Compound  Space group  Case  observed  Functional  Remark  Result
Fe  Fm-3m  -  Fe (Im-3m): Poisson's ratio = 0.291 (isotropic-solid value); Fe (bcc, Im-3m): longitudinal speed of sound = 5800 m/s; Fe (phase not stated): transverse speed of sound = 3240 m/s (Armco iron (commercially pure)), Debye temperature = 467 K (calorimetric, approximate high-temperature limit)  DFT-PBE  doubtful  elastic stiffness c44 246.1 GPa; Poisson's ratio (Hill) 0.244; polycrystalline longitudinal sound velocity 7.585 km s⁻¹; polycrystalline shear wave velocity 4.415 km s⁻¹; Θ_D (elastic) 669.8 K
W3MoS2Se6  No. 156  ε_[11-20] = -1.2%, uniaxial  -  GFN1-xTB (tight binding)  doubtful  effective mass of electrons 0.78 m_e
Y3Sc2In3N8  Cm  -  -  PET-OMAD-S (machine-learned potential)  -  V/N 12.9 Å^3/atom
Cs2GeF6  No. 225  -  -  PBE+D3  -  Poisson's ratio (Hill) 0.351; polycrystalline longitudinal sound velocity 2.365 km s⁻¹; polycrystalline shear wave velocity 1.133 km s⁻¹; Θ_D (elastic) 138.7 K
Sn2CGe  No. 186  (0001) biaxial strain, ε = +2%  -  DFT (LDA)  -  V/N 21.5 Å^3/atom
MnCoPdNi  No. 47  (100) biaxial strain, ε = -1%  -  DFT-PBE  -  V/N 12.6 Å^3/atom
rock-salt TiN  Fm-3m  -  C44 = 163 GPa (cubic)  RPBE  -  elastic stiffness c44 159.0 GPa
Mg2Cd2SeTe3  No. 8  under uniaxial strain of +1.6% in the [001] direction, other dimensions fixed  -  DFT (r2SCAN)  -  theoretical band gap E_g 1.70 eV
K2TaNbO6  No. 99  (001) biaxial strain, ε = +1%  -  DFT (r2SCAN)  -  theoretical E_g^dir 2.605 eV
ScInN2  C2/m  -  -  DFT-PBE  -  formation enthalpy -0.77 eV/atom
ZrVSiGe  Pmm2  -  -  DFT-PBEsol  -  mass per unit volume 6.325 g/cm³; nearest-neighbor distance averaged over all atoms 2.647 angstrom; unit cell dimension a 3.500 angstrom; length of lattice vector b 3.924 angstrom; lattice parameter c 4.643 angstrom; average V-site bond length (12 nearest neighbors) 2.870 angstrom
Ga4Al3As6Bi  No. 119  -  -  GFN1-xTB (tight binding)  -  minimum optical phonon frequency ω_min at the Γ point (imaginary modes negative) -28.55 1/cm